First-principles data

orthorhombic CuLi4NBr2 (space group Immm), substitutional S on the Br site, substituted fraction x = 1/10 / DFT-PBEsol / calculated widest gap near the Fermi level 1.279 eV / calculated gap between filled and empty levels 0.000 eV
AgMnInTe3 (space group P1), neutral Ag vacancy, 36-atom cell / DFT-HSE06 / calculated widest gap near the Fermi level 1.304 eV / calculated gap between filled and empty levels 0.000 eV